First-principles data

crystal, symmetry, system, functional, valence band maximum below the vacuum level [eV], expt.
PtTe2, -, sheet, DFT-r2SCAN, 4.92, -
(11-20) InAl2NAs2 surface, P3m1, film 9.6 angstroms in thickness, N12-SX, 5.46, -
(010) Ga3Al2P5 surface, Imm2, film 9.6 angstroms in thickness, DFT-r2SCAN, 5.82, -
(11-20) RbLiGeF6 surface, P312, film 10.4 angstroms in thickness, DFT-r2SCAN, 7.19, -
CdS, P42/mnm, "(101) surface, 10.7 Å film", HISS, 6.93, CdS (P63mc): ionisation energy = 7.21 eV
BaAg2SiS2Te2, C2, "(100) surface, 10.7 Å film", HSE12s, 5.79, -
(001) CuSnSbSe3 surface, P21/m, film 8.7 angstroms in thickness, HISS, 4.97, -
RbSb2Se4, P-1, "(001) surface, 9.3 Å film", r2SCAN+D3(BJ)-ATM, 5.31, -
GaGeSe, R-3m, "sheet, 2 layers", HISS, 5.61, -
(100) CaInO2Cl surface, C2/m, film 21.6 angstroms in thickness, DFT-PBEsol, 6.43, -
(100) Cs2YbCl4 surface, I4/mmm, film 10.6 angstroms in thickness, DFT-PBEsol, 1.91, -
(100) Na2HgSnSe4 surface, I-4, film 10.1 angstroms in thickness, DFT-PBEsol, 5.32, -
(110) CdSn3Te4 surface, P4/mmm, film 9.3 angstroms in thickness, DFT-HSE06, 4.44, -
Bi2AsS2, C2/m, "(010) surface, 6.1 Å film", DFT-PBEsol, 4.89, -
(110) Pb3Sn2SeTe4 surface, I4/mmm, film 12.6 angstroms in thickness, optPBE-vdW, 4.38, -
CaCl2, P42/mnm, "(101) surface, 3.5 Å film", r2SCAN+D3(BJ), 7.05, -
(010) MgCd2O3 surface, Cc, film 15.6 angstroms in thickness, TASK, 5.43, -
Ra2TeH2, -, "film, in (101) orientation,, thickness: approx. 8 Å, indexing: ordered cell, substitution: Cl for outermost H", DFT-r2SCAN, 3.58, -
(10-10) Ba2SrS3 surface, P-3m1, film 15.2 angstroms in thickness, DFT-PBEsol, 3.75, -
Hf4ZrS4Se6, Cm, "isolated sheet, 2-layer slab", optB88-vdW, 6.07, -
(001) Pb5Sn2Se7 surface, C2/m, film 9.5 angstroms in thickness, DFT (LDA), 4.77, -
(100) Pb4CdTe5 surface, C2/m, film 15.4 angstroms in thickness, DFT-HSE06, 4.78, -
(001) SrPb2F6 surface, Immm, film 6.2 angstroms in thickness, rev-vdW-DF2, 6.21, -
(110) HfNiGe surface, F-43m, film 8.2 angstroms in thickness, DFT-PBEsol, 4.10, -